DFT results

Within HISS, the •Si≡O3 defect near the SiO2/Si(110) interface (4.3 Å into the amorphous SiO2 from interface 2, total charge 0, reaction: Si• + HCl → Si-Cl + H) (remark: one path at one site in one model; the path dips below its end; not checked against measurements) is found to have an energy of the final state relative to the neutral dangling bond alone and HCl in the gas of -0.14 eV.